Calculated properties

According to ωB97M-V//r2SCAN+rVV10, EtOH adsorbed on bare Si(111), with adatoms and rest atoms (2×2) (adsorbed without dissociation, 0.65/nm²) (remark: the same calculation in r2SCAN+rVV10 missed its lab check) has an adsorption energy (negative if bound) of -0.83 eV.

According to optB88-vdW//rev-vdW-DF2, Ir(hfac)(CO)2 adsorbed on Ir(211) precovered with 5.5 CH3 per nm² (1.82 nm² cell, hfac: hexafluoroacetylacetonate) (remark: the same calculation in rev-vdW-DF2 missed its lab check on clean surfaces) has an adsorption energy E_ads (negative = bound) of -2.71 eV.

According to vdW-DF2, SiHCl3 on clean Pt(111) (adsorbed without dissociation, 0.94/nm²) (remark: the same calculation in r2SCAN+rVV10 missed its lab check; at best metastable, as a reacted form is lower in r2SCAN+rVV10) has an adsorption energy (negative if bound) of -0.46 eV.

At the r2SCAN+rVV10//rev-vdW-DF2 level, Si2H6 adsorbed on Ni/Si-terminated NiSi(111) precovered with 1.9 Me-amd per nm² (1.54 nm² cell, Me-amd: N,N'-dimethylacetamidinate) (remark: the same calculation in rev-vdW-DF2 missed its lab check on clean surfaces; an adsorbed state may be short-lived; the search may have missed a lower arrangement of the layer) shows an adsorption energy E_ads (negative = bound) of -0.52 eV.